Simulation summary

Cr$_{4}$Rh$_{5}$Ir$_{4}$ in I4/m, No. 87
functional: r2SCAN meta-GGA
Cr spin moment magnitude (with SOC): 2.65 μB
Rh spin moment magnitude (with SOC): 0.23 μB

Rh2Pd5Pt5 in C2/m
functional: r2SCAN meta-GGA
Rh spin moment magnitude (with SOC): 1.10 μB
total spin moment (SOC included): 5.29 μB per formula unit